Computed values

(101)-oriented alpha-cristobalite SiO2 with 4.9 Q3 Si-OH surface sites per nm², band of the O-H stretch of hydrogen-bonded OH bonded to Hf (one mode per cell) at the reacting site after the step O-Hf(C5H5)(NMe2)(OH)* + H2O → O-Hf(C5H5)(OH)2* + HNMe2 (earlier: HfCp(NMe2)3 binds at O-H and loses NMe2 as HNMe2, then H2O replaces the grafted group's NMe2 with OH, releasing HNMe2), 1.6 nm² surface cell; r2SCAN+rVV10 (remark: the product may have lower forms); d_avg of the bonds involved in the stretching mode 0.968 angstrom; axial component of the bond's Cartesian interatomic force constant 46.4 eV/Å²; d_HB(H···O) 2.01 angstrom